Relaxed structures from a DFT study of a Si dangling bond (backed by two Si and one O) near the interface of Al2O3 on Si(001)

They can include metastable forms and reference structures, such as a clean host or a free molecule. Learned potentials proposed many of the starting structures, and made any amorphous part.

A reaction's end (Al54ClH4O93Si104, net moment 1 μB), relaxed in r2SCAN:
256
Lattice="10.8885 0 0 0 10.8885 0 0.0498 0.3116 31.9149" pbc="T T T"
O 1.457 4.221 0.118
O 4.024 7.096 0.139
H 0.165 8.14 0.38
Si 8.355 2.586 0.536
Si 0.202 5.274 0.515
Si 5.104 5.931 0.525
Si 6.02 10.421 0.483
Si 3.061 8.319 0.645
Si 10.664 0.438 0.669
Si 7.751 8.765 0.677
Si 2.506 3.184 0.842
Si 1.026 7.338 1.346
Si 6.851 1.349 1.833
Si 9.544 4.162 1.888
Si 6.796 6.975 1.852
Si 1.365 1.521 2.013
Si 4.117 4.359 2.003
Si 4.307 9.698 1.994
Si 9.462 9.741 1.95
Si 2.833 0.154 3.249
Si 5.516 2.836 3.165
Si 8.193 5.592 3.176
Si 0.011 8.348 3.215
Si 8.165 0.18 3.376
Si 10.852 2.859 3.356
Si 2.762 5.615 3.402
Si 5.528 8.282 3.372
Si 4.144 1.544 4.609
Si 6.849 4.22 4.561
Si 9.552 6.956 4.576
Si 1.42 9.674 4.579
Si 9.537 1.509 4.724
Si 1.355 4.246 4.667
Si 4.111 6.984 4.705
Si 6.86 9.654 4.718
Si 0.062 0.128 5.982
Si 5.472 0.162 6.007
Si 2.761 2.875 5.984
Si 8.176 2.902 6.014
Si 5.493 5.565 5.971
Si 10.895 5.619 5.996
Si 2.741 8.344 6.014
Si 8.236 8.292 6.019
Si 4.122 4.234 7.336
Si 1.402 1.5 7.351
Si 6.833 1.523 7.373
Si 9.55 4.252 7.366
Si 6.846 6.931 7.353
Si 1.388 6.968 7.361
Si 4.105 9.691 7.37
Si 9.597 9.67 7.354
Si 2.744 0.144 8.73
Si 8.226 0.148 8.702
Si 0.025 2.864 8.703
Si 5.464 2.888 8.713
Si 2.768 5.594 8.696
Si 8.202 5.596 8.735
Si 0.045 8.328 8.727
Si 5.479 8.309 8.703
Si 1.396 4.231 10.045
Si 4.111 1.514 10.053
Si 9.563 1.505 10.099
Si 6.84 4.229 10.081
Si 4.129 6.94 10.079
Si 9.561 6.985 10.071
Si 1.386 9.675 10.11
Si 6.861 9.668 10.053
Si 5.514 0.177 11.376
Si 2.735 2.848 11.4
Si 0.037 5.613 11.384
Si 2.754 8.291 11.433
Si 0.019 0.138 11.488
Si 8.169 2.854 11.451
Si 5.528 5.61 11.454
Si 8.204 8.321 11.454
Si 4.156 4.173 12.704
Si 9.533 4.287 12.719
Si 4.176 9.684 12.682
Si 1.396 1.516 12.82
Si 6.824 1.478 12.848
Si 1.375 6.93 12.795
Si 6.896 6.962 12.866
Si 9.513 9.679 12.866
Si 2.815 5.514 14.017
Si 10.835 2.937 14.068
Si 5.52 8.418 14.111
Si 2.846 10.986 14.07
Si 5.441 2.855 14.176
Si 8.264 5.565 14.238
Si 10.87 8.271 14.179
Si 8.142 0.141 14.289
Si 4.141 6.968 15.265
Si 1.437 4.184 15.372
Si 1.427 9.671 15.38
Si 9.49 1.653 15.53
Si 6.819 4.187 15.545
Si 4.093 1.464 15.566
Si 9.591 6.933 15.694
Si 6.757 9.673 15.729
Si 0.45 0.6 16.425
Si 2.154 2.276 16.578
Si 5.676 5.896 16.649
Si 2.665 8.133 16.622
Si 0.513 5.798 16.764
Si 7.947 2.72 17.05
Si 7.965 8.087 17.034
Si 5.583 0.421 17.102
O 1.566 7.012 17.169
O 6.845 6.889 17.297
O 6.958 1.374 17.515
H 4.875 5.351 17.761
O 3.6 8.714 17.792
H 0.133 0.311 17.852
O 2.202 2.345 18.24
O 0.428 5.025 18.204
O 8.518 8.742 18.397
O 8.29 3.342 18.475
O 5.184 0.364 18.737
Al 1.067 3.617 19.247
Al 1.615 0.839 19.285
O 1.511 10.014 19.261
Al 7.023 0.875 19.412
Al 3.746 8.258 19.449
O 8.785 0.603 19.599
O 2.51 4.664 19.579
O 5.45 7.615 19.578
O 0.346 2.041 19.679
Al 1.175 6.038 19.749
O 5.431 4.693 19.813
O 7.935 5.61 19.852
Al 8.654 9.628 19.932
Al 6.272 6.153 20.013
O 2.264 7.463 19.995
Al 7.636 3.773 20.147
O 10.705 7.199 20.085
O 6.586 2.288 20.311
Al 0.871 8.773 20.344
O 6.913 10.153 20.313
Al 4.436 11.078 20.424
O 2.889 1.029 20.513
Al 9.835 1.591 20.628
Al 3.916 4.418 20.561
O 0.29 4.668 20.571
Al 9.136 6.624 20.698
O 4.293 9.381 20.706
O 10.187 9.627 20.791
Al 6.039 8.692 20.971
O 8.098 8.102 21.08
O 9.08 3.125 21.159
O 4.14 3.02 21.606
O 6.116 6.623 21.764
O 5.238 0.719 21.92
O 10.622 0.925 22.044
O 6.938 4.053 22.038
O 3.422 5.483 21.993
Al 2.819 1.899 22.056
Al 5.856 2.491 22.057
Al 10.454 4.425 22.142
O 1.395 9.206 22.096
O 9.099 5.681 22.226
O 1.536 3.112 22.375
Al 10.659 10.026 22.507
Al 4.666 6.46 22.736
O 6.241 9.127 22.734
O 7.376 1.663 22.899
Al 8.222 8.439 22.884
Al 6.688 10.921 22.902
Al 8.338 3.109 22.964
Al 2.19 4.638 22.975
O 0.738 5.6 23.04
Al 7.235 5.568 23.086
O 3.997 7.957 23.244
O 10.013 8.294 23.162
O 8.378 10.214 23.239
O 2.185 0.889 23.331
O 10.083 3.161 23.445
Al 2.443 8.761 23.395
Al 0.442 1.798 23.514
O 5.289 2.726 23.939
Al 10.918 6.982 23.93
O 7.672 7.138 23.947
O 5.501 5.562 23.967
O 10.784 10.8 24.24
O 7.954 4.335 24.294
Al 4.995 9.17 24.263
O 2.997 4.135 24.439
O 5.752 10.817 24.489
O 1.48 7.83 24.557
Al 4.767 4.2 24.696
O 3.219 9.753 24.703
Al 9.163 10.475 24.828
Al 2.159 0.425 25.087
Al 5.088 1.415 25.063
O 1.055 2.043 25.305
O 10.27 6.128 25.329
Al 8.878 5.045 25.574
Al 7.414 7.673 25.636
O 5.721 8.274 25.624
O 3.464 1.564 25.677
O 8.578 9.036 25.683
Al 2.353 3.122 25.861
O 8.579 0.612 26.154
Al 2.011 8.422 26.187
O 7.742 6.09 26.429
O 1.47 10.2 26.448
O 5.899 2.016 26.52
O 4.524 4.338 26.47
O 1.87 4.859 26.611
O 3.48 7.422 26.73
O 9.878 4.199 26.784
Al 0.289 5.723 26.885
Al 7.362 1.348 27.142
Al 3.434 5.694 27.056
O 0.798 7.491 27.141
Al 8.258 9.737 27.349
Al 5.198 8.098 27.395
O 7.256 8.279 27.645
Al 4.76 2.84 27.663
O 2.811 2.873 27.755
Al 0.459 10.859 27.763
O 9.965 9.718 27.939
Al 9.661 2.946 27.956
O 7.948 2.633 28.14
O 5.658 6.528 28.239
Al 7.616 6.587 28.154
O 7.077 10.865 28.184
O 10.59 1.492 28.326
O 4.7 9.396 28.373
Al 10.667 8.123 28.453
O 9.424 6.915 28.551
O 4.497 1.318 28.727
O 0.486 5.239 28.655
Al 1.898 4.214 28.762
O 3.323 5.291 28.833
O 5.617 3.772 28.94
O 1.84 11.024 28.95
Al 2.786 1.605 29.078
Al 5.484 10.724 29.096
O 7.948 5.218 29.262
Al 5.009 5.388 29.405
Al 7.303 3.62 29.506
O 9.849 3.497 29.643
Al 9.791 5.388 29.574
O 1.571 2.772 29.837
O 0.683 8.612 29.785
Al 10.832 2.079 30.141
Al 1.469 9.974 30.354
O 5.779 10.873 30.817
O 0.408 0.429 31.04
O 5.519 5.575 31.028
O 7.521 3.174 31.148
O 10.259 5.917 31.143
H 8.255 8.698 31.22
Cl 3.865 2.415 31.436
O 2.789 9.684 31.379
O 9.768 1.986 31.868

A reaction's end (Al54ClH4O93Si104, net moment 1 μB), relaxed in r2SCAN:
256
Lattice="10.8885 0 0 0 10.8885 0 0.0498 0.3116 31.9149" pbc="T T T"
O 4.012 7.047 0.042
O 1.408 4.195 0.09
Si 5.997 10.399 0.469
Si 0.2 5.281 0.55
Si 5.064 5.895 0.561
Si 7.707 8.731 0.641
Si 10.551 0.488 0.66
Si 8.368 2.588 0.684
Si 3.029 8.219 0.686
Si 2.438 3.16 0.847
Si 6.809 1.321 1.837
Si 1.358 6.95 1.805
Si 9.55 4.175 1.94
Si 6.761 6.961 1.861
Si 9.458 9.697 1.862
Si 1.291 1.498 2.001
Si 4.058 4.323 2.016
Si 4.284 9.661 1.975
Si 2.792 0.13 3.213
Si 5.458 2.81 3.172
Si 8.156 5.588 3.193
Si 10.879 8.301 3.158
Si 8.168 0.121 3.333
Si 2.654 5.651 3.333
Si 10.847 2.85 3.38
Si 5.5 8.268 3.384
Si 1.375 9.652 4.548
Si 4.092 1.51 4.614
Si 6.81 4.194 4.558
Si 9.525 6.953 4.58
Si 9.505 1.478 4.702
Si 1.344 4.24 4.689
Si 4.069 6.949 4.683
Si 6.842 9.642 4.722
Si 0.03 0.109 5.968
Si 5.438 0.144 6.004
Si 2.734 2.857 5.993
Si 8.144 2.871 6
Si 5.452 5.546 5.958
Si 10.863 5.609 6.001
Si 2.703 8.322 5.987
Si 8.208 8.276 6.024
Si 1.368 1.482 7.343
Si 4.1 4.21 7.339
Si 6.813 6.907 7.34
Si 6.803 1.502 7.369
Si 9.519 4.226 7.354
Si 1.36 6.955 7.357
Si 4.069 9.667 7.353
Si 9.571 9.656 7.353
Si 2.716 0.126 8.72
Si 8.2 0.132 8.701
Si 10.881 2.843 8.699
Si 5.442 2.87 8.716
Si 2.743 5.577 8.691
Si 8.171 5.575 8.725
Si 0.02 8.314 8.727
Si 5.446 8.288 8.691
Si 4.085 1.494 10.048
Si 1.368 4.214 10.039
Si 6.832 9.649 10.046
Si 9.536 1.488 10.105
Si 6.817 4.213 10.084
Si 4.103 6.923 10.078
Si 9.533 6.965 10.063
Si 1.362 9.662 10.11
Si 5.49 0.161 11.373
Si 2.711 2.833 11.395
Si 10.902 5.598 11.38
Si 2.731 8.278 11.431
Si 8.178 8.305 11.447
Si 10.885 0.124 11.489
Si 8.147 2.841 11.454
Si 5.504 5.597 11.453
Si 4.131 4.159 12.701
Si 9.512 4.275 12.72
Si 4.153 9.67 12.684
Si 1.375 1.504 12.82
Si 6.802 1.464 12.847
Si 1.351 6.917 12.793
Si 6.874 6.95 12.865
Si 9.49 9.662 12.864
Si 2.796 5.504 14.016
Si 10.818 2.928 14.069
Si 5.5 8.408 14.113
Si 2.826 10.973 14.073
Si 5.421 2.845 14.174
Si 8.246 5.556 14.24
Si 10.849 8.259 14.182
Si 8.124 11.019 14.29
Si 4.121 6.957 15.268
Si 1.419 4.178 15.375
Si 1.406 9.659 15.387
Si 9.476 1.643 15.533
Si 6.797 4.181 15.545
Si 4.078 1.453 15.568
Si 9.572 6.923 15.702
Si 6.741 9.663 15.732
Si 0.437 0.595 16.433
Si 2.142 2.271 16.577
Si 2.649 8.123 16.628
Si 5.659 5.89 16.655
Si 0.498 5.79 16.772
Si 7.934 2.72 17.044
Si 7.948 8.081 17.042
Si 5.573 0.416 17.103
O 1.553 7.002 17.193
O 6.826 6.883 17.315
O 6.949 1.372 17.519
H 4.855 5.353 17.77
O 3.589 8.71 17.793
H 0.128 0.32 17.866
O 2.195 2.347 18.243
O 0.415 5.018 18.218
O 8.502 8.741 18.407
O 8.27 3.345 18.474
O 5.179 0.366 18.744
Al 1.616 0.846 19.284
Al 1.077 3.619 19.25
O 1.524 10.019 19.273
Al 7.02 0.887 19.408
Al 3.74 8.274 19.453
O 8.784 0.614 19.605
O 2.522 4.675 19.57
O 5.444 7.632 19.589
O 0.353 2.048 19.7
Al 1.179 6.045 19.738
O 5.443 4.701 19.824
O 7.935 5.622 19.85
Al 8.655 9.642 19.932
Al 6.273 6.171 20.005
O 2.265 7.469 20.008
Al 7.622 3.784 20.139
O 10.706 7.205 20.082
O 6.583 2.293 20.32
Al 0.874 8.775 20.344
O 6.912 10.171 20.327
Al 4.437 0.201 20.426
O 2.89 1.04 20.517
Al 9.831 1.607 20.633
Al 3.919 4.431 20.561
O 0.32 4.674 20.592
Al 9.132 6.643 20.687
O 4.29 9.394 20.716
O 10.192 9.638 20.793
Al 6.034 8.71 20.975
O 8.098 8.117 21.082
O 9.072 3.143 21.157
O 4.143 3.034 21.605
O 6.119 6.631 21.767
O 5.229 0.732 21.934
O 6.935 4.064 22.048
O 3.421 5.488 22.005
O 10.608 0.942 22.062
Al 2.836 1.903 22.061
Al 5.855 2.505 22.06
Al 10.444 4.458 22.143
O 1.4 9.208 22.101
O 9.096 5.705 22.22
O 1.555 3.114 22.408
Al 10.675 10.04 22.504
Al 4.667 6.47 22.738
O 6.244 9.139 22.742
O 7.37 1.68 22.915
Al 8.226 8.453 22.879
Al 6.688 10.936 22.909
Al 8.336 3.126 22.962
Al 2.19 4.652 22.994
O 0.734 5.614 23.061
Al 7.232 5.584 23.08
O 10.017 8.314 23.167
O 8.381 10.226 23.245
O 2.187 0.891 23.332
O 4.001 7.968 23.252
O 10.084 3.19 23.438
Al 2.447 8.771 23.402
Al 0.456 1.841 23.5
O 5.267 2.745 23.943
Al 0.041 7.012 23.938
O 7.678 7.151 23.947
O 5.502 5.579 23.976
O 7.964 4.364 24.297
Al 4.997 9.179 24.269
O 10.821 10.782 24.251
O 2.988 4.174 24.48
O 5.742 10.83 24.494
O 1.492 7.843 24.575
Al 4.767 4.221 24.713
O 3.212 9.752 24.727
Al 9.193 10.459 24.819
Al 2.125 0.429 25.083
Al 5.051 1.423 25.052
O 1.034 2.069 25.307
O 10.274 6.198 25.353
Al 8.889 5.1 25.561
Al 7.417 7.69 25.628
O 5.727 8.288 25.633
O 3.432 1.571 25.67
O 8.595 9.033 25.69
Al 2.351 3.124 25.878
O 8.583 0.604 26.125
Al 2.043 8.451 26.196
O 7.741 6.117 26.443
O 5.868 2.015 26.508
O 4.552 4.358 26.495
O 1.484 10.224 26.474
O 9.92 4.252 26.747
O 1.881 4.878 26.683
O 3.503 7.43 26.753
Al 0.294 5.774 26.909
Al 7.351 1.354 27.072
Al 3.468 5.706 27.091
O 0.837 7.529 27.185
Al 8.268 9.771 27.339
Al 5.208 8.119 27.41
Al 4.782 2.854 27.688
O 7.253 8.325 27.66
O 2.828 2.882 27.77
Al 0.48 10.888 27.78
Al 9.7 2.966 27.86
O 9.974 9.76 27.928
O 7.979 2.679 27.984
Al 7.622 6.646 28.159
O 7.088 10.913 28.174
O 10.59 1.527 28.302
O 5.674 6.558 28.294
O 4.7 9.431 28.36
O 9.442 6.949 28.523
Al 10.669 8.175 28.464
O 4.495 1.343 28.735
Al 1.903 4.243 28.74
O 0.466 5.244 28.684
O 5.732 3.766 28.941
O 3.375 5.27 28.868
O 1.836 11.041 28.998
Al 2.778 1.638 29.126
Al 5.488 10.756 29.082
O 7.942 5.317 29.308
Al 7.486 3.652 29.386
Al 5.071 5.361 29.436
O 9.674 3.516 29.594
Al 9.796 5.466 29.596
O 1.489 2.819 29.798
O 0.57 8.66 29.866
Al 10.761 2.118 30.122
Al 1.387 10.018 30.409
O 5.764 10.892 30.802
O 0.339 0.504 31.024
O 5.555 5.425 31.108
O 7.443 3.403 31.209
O 10.269 5.972 31.176
H 8.167 8.643 31.173
Cl 3.78 2.373 31.378
H 6.697 4.005 31.469
O 2.613 9.608 31.499
O 9.634 2.026 31.742

A reaction's end (Al54ClH4O93Si104, net moment 1 μB), relaxed in r2SCAN under constraints:
256
Lattice="10.8885 0 0 0 10.8885 0 0.0498 0.3116 31.9149" pbc="T T T"
O 1.223 4.355 0.119
O 3.975 6.987 0.078
Si 6.029 10.359 0.422
Si 2.356 3.268 0.637
Si 0.037 5.406 0.578
Si 5.056 5.86 0.583
Si 10.573 0.502 0.675
Si 8.306 2.621 0.712
Si 2.982 8.154 0.706
Si 7.729 8.697 0.674
Si 6.75 1.307 1.836
Si 1.316 1.61 1.949
Si 1.296 6.969 1.861
Si 6.728 6.962 1.885
Si 4.259 9.663 1.914
Si 9.447 9.707 1.895
Si 9.468 4.224 1.98
Si 3.99 4.285 1.962
Si 2.762 0.159 3.159
Si 5.412 2.823 3.158
Si 8.091 5.608 3.249
Si 10.867 8.348 3.212
Si 8.139 0.144 3.345
Si 2.63 5.632 3.318
Si 10.814 2.867 3.368
Si 5.45 8.288 3.368
Si 4.06 1.511 4.587
Si 6.75 4.199 4.575
Si 9.494 6.979 4.592
Si 1.371 9.704 4.555
Si 9.475 1.509 4.706
Si 1.314 4.247 4.675
Si 4.024 6.962 4.668
Si 6.805 9.648 4.704
Si 10.896 0.141 5.97
Si 5.415 0.159 5.99
Si 2.703 2.864 5.976
Si 8.108 2.891 6.006
Si 5.404 5.568 5.962
Si 10.846 5.624 5.995
Si 2.684 8.347 5.985
Si 8.174 8.301 6.027
Si 1.348 1.501 7.349
Si 4.062 4.223 7.337
Si 6.78 6.923 7.341
Si 6.773 1.516 7.37
Si 9.493 4.247 7.352
Si 1.339 6.977 7.353
Si 4.052 9.682 7.354
Si 9.549 9.677 7.35
Si 2.698 0.141 8.721
Si 8.176 0.149 8.7
Si 5.414 2.888 8.713
Si 10.863 2.867 8.699
Si 2.715 5.594 8.691
Si 8.147 5.594 8.722
Si 5.426 8.307 8.697
Si 10.886 8.332 8.723
Si 4.065 1.51 10.049
Si 1.347 4.232 10.044
Si 6.816 9.664 10.049
Si 9.518 1.505 10.098
Si 6.796 4.227 10.079
Si 4.083 6.936 10.076
Si 9.513 6.982 10.06
Si 1.344 9.675 10.106
Si 5.474 0.177 11.374
Si 2.694 2.849 11.396
Si 10.881 5.616 11.382
Si 2.714 8.29 11.431
Si 8.164 8.319 11.45
Si 10.87 0.139 11.486
Si 8.13 2.856 11.451
Si 5.488 5.61 11.453
Si 4.118 4.171 12.703
Si 9.496 4.287 12.722
Si 4.14 9.681 12.682
Si 1.362 1.515 12.821
Si 6.789 1.477 12.848
Si 1.337 6.93 12.794
Si 6.861 6.961 12.867
Si 9.48 9.675 12.865
Si 2.782 5.515 14.016
Si 10.807 2.94 14.068
Si 5.489 8.42 14.113
Si 2.815 10.984 14.073
Si 5.41 2.857 14.176
Si 8.233 5.567 14.243
Si 10.841 8.272 14.184
Si 8.113 0.141 14.288
Si 4.113 6.965 15.267
Si 1.411 4.184 15.377
Si 1.401 9.669 15.39
Si 9.469 1.651 15.528
Si 4.073 1.46 15.569
Si 6.788 4.187 15.551
Si 9.567 6.93 15.701
Si 6.735 9.672 15.731
Si 0.426 0.601 16.436
Si 2.136 2.274 16.578
Si 2.645 8.131 16.632
Si 5.65 5.899 16.656
Si 0.494 5.797 16.775
Si 7.935 2.724 17.047
Si 7.946 8.088 17.039
Si 5.574 0.424 17.108
O 1.546 7.012 17.188
O 6.823 6.89 17.304
O 6.952 1.376 17.52
H 4.845 5.368 17.773
O 3.597 8.708 17.792
H 0.111 0.318 17.864
O 2.208 2.349 18.241
O 0.421 5.021 18.217
O 8.506 8.747 18.4
O 8.288 3.347 18.47
O 5.186 0.365 18.747
Al 1.626 0.847 19.288
Al 1.083 3.623 19.252
O 1.529 10.021 19.261
Al 7.032 0.882 19.415
Al 3.76 8.266 19.452
O 8.796 0.609 19.606
O 2.527 4.678 19.569
O 5.464 7.63 19.584
O 0.358 2.051 19.683
Al 1.192 6.046 19.744
O 5.442 4.708 19.818
O 7.949 5.618 19.85
Al 8.667 9.634 19.934
Al 6.287 6.165 20.011
O 2.281 7.469 20.003
Al 7.65 3.78 20.145
O 10.721 7.204 20.081
O 6.6 2.297 20.315
Al 0.891 8.777 20.342
O 6.926 10.163 20.328
Al 4.442 11.085 20.431
O 2.895 1.034 20.523
Al 9.85 1.599 20.631
Al 3.925 4.433 20.563
O 0.325 4.676 20.592
Al 9.153 6.629 20.693
O 4.303 9.387 20.715
O 10.208 9.633 20.788
Al 6.049 8.701 20.98
O 8.12 8.108 21.081
O 9.093 3.133 21.16
O 4.155 3.027 21.589
O 6.131 6.633 21.767
O 5.25 0.73 21.924
O 10.653 0.938 22.042
O 6.955 4.065 22.041
O 3.435 5.482 22.014
Al 2.841 1.911 22.061
Al 5.868 2.508 22.055
O 1.42 9.21 22.098
Al 10.476 4.443 22.156
O 9.118 5.689 22.221
O 1.566 3.123 22.408
Al 10.689 10.039 22.498
Al 4.683 6.465 22.744
O 6.263 9.138 22.743
O 7.384 1.681 22.909
Al 8.256 8.451 22.877
Al 6.711 10.934 22.89
Al 8.358 3.12 22.964
Al 2.207 4.65 23.013
O 0.751 5.612 23.073
Al 7.254 5.578 23.082
O 4.02 7.965 23.25
O 10.043 8.306 23.173
O 8.414 10.232 23.197
O 2.216 0.9 23.341
O 10.105 3.167 23.448
Al 2.471 8.778 23.4
Al 0.472 1.807 23.523
O 5.276 2.755 23.919
O 7.699 7.148 23.938
O 5.523 5.573 23.979
Al 0.066 7.009 23.957
O 10.826 10.805 24.23
O 7.991 4.356 24.293
Al 5.024 9.185 24.263
O 2.999 4.174 24.499
O 5.785 10.835 24.49
O 1.517 7.853 24.581
Al 4.78 4.22 24.719
O 3.26 9.769 24.701
Al 9.193 10.506 24.787
Al 5.108 1.438 25.041
Al 2.201 0.437 25.093
O 1.082 2.046 25.332
O 10.302 6.188 25.375
Al 8.913 5.086 25.564
Al 7.428 7.688 25.617
O 5.739 8.28 25.629
O 8.564 9.078 25.641
O 3.495 1.582 25.684
Al 2.382 3.116 25.917
O 8.641 0.696 26.061
Al 2.062 8.437 26.208
O 7.742 6.1 26.414
O 5.939 2.077 26.466
O 4.554 4.353 26.501
O 1.532 10.215 26.455
O 1.881 4.851 26.717
O 9.911 4.253 26.79
O 3.521 7.412 26.75
Al 7.397 1.373 27.035
Al 0.29 5.764 26.963
Al 3.465 5.69 27.1
O 0.869 7.519 27.206
Al 8.287 9.75 27.306
Al 5.224 8.091 27.401
O 7.301 8.293 27.637
Al 4.799 2.825 27.673
Al 0.516 10.903 27.746
O 2.871 2.852 27.822
O 9.999 9.767 27.849
Al 9.711 2.968 27.911
O 8.001 2.634 28.06
Al 7.644 6.608 28.132
O 7.118 10.889 28.075
O 10.647 1.546 28.302
O 5.708 6.541 28.296
Al 10.657 8.182 28.437
O 4.739 9.392 28.373
O 9.48 6.896 28.456
O 4.586 1.297 28.656
O 0.497 5.218 28.736
Al 1.946 4.213 28.77
O 3.387 5.287 28.88
O 5.715 3.755 28.96
Al 5.562 10.725 29.04
O 1.833 11.025 28.991
Al 2.89 1.563 29.24
O 7.972 5.275 29.277
Al 7.45 3.631 29.408
Al 5.077 5.363 29.443
Al 9.81 5.455 29.614
O 9.731 3.487 29.664
O 1.58 2.822 29.868
O 0.453 8.702 29.873
Al 10.859 2.118 30.106
Al 1.353 10.018 30.395
O 6.033 10.784 30.725
O 0.297 0.518 31.028
O 5.593 5.426 31.116
O 7.422 3.458 31.245
O 10.104 6.081 31.198
H 8.224 8.593 31.226
Cl 3.592 1.34 31.371
H 6.7 4.125 31.458
O 2.493 9.445 31.491
O 9.588 2.017 31.908
